Simulation summary

At the PBE level, the (11-20) surface of AuCuSn2 (P-3m1) (6.5 Å film) shows a density of states within about 0.2 eV of the Fermi level of 0.589 states/eV per atom.

At the PBE+D3 level, a (100)-oriented α-PbO2-type GeO2 surface (4.4 Å thin film) (remark: doubtful: it includes the strain energy of another functional's geometry) shows a surface energy of 1.44 J/m2.